Simulation summary

layer of atomic H on the Si-terminated MnP-type RhSi(011) surface, axes b < a < c, 10.1 H atoms/nm² by BEEF-vdW on rescaled rev-vdW-DF2 geometries (remark: the same calculation in rev-vdW-DF2 missed its lab check on pure metals) -> Ē_ads per H atom (½ H$_{2}$(g) reference, negative = exothermic) -0.20 eV
silicon-doped wurtzite Zn$_{0.67}$Mg$_{0.33}$O (2.08% of the cation sites) with 2.08% compensating cation vacancies, stress-free, one quasi-random Zn30Mg16SiO48 cell by PBEsol (remark: not checked against measurements) -> √(C$_{33}$^D/ρ) 6.55 km s⁻¹